Task: estimate the rev-vdW-DF2//r²SCAN+rVV10 result for the reaction HfCl4 → HfCl3* + Cl* at a full inhibitor layer of isopropanol (bound by iPrOH + OH* → C3H7O* + H2O; 5.0 per nm²) on amorphous HfO2 surface with an OH density of 6.7 nm⁻² (1.19 nm² cell) (remark: not checked against measurements; includes a rearrangement of the surface; one patch of a glass that a learned potential made; other bonds change too).
Answer: adsorbed-product state energy with respect to the isolated reactants -0.58 eV